Calculated properties

| formula | symmetry | system | method | formation energy for E_F in the middle of the band gap [eV] |
|---|---|---|---|---|
| monoclinic K₃Al₂As₃ | P2₁/m, monoclinic | Al-site Mn, in the growth that favours it most | r2SCAN+rVV10 with HSE06 band edges | 0.18 |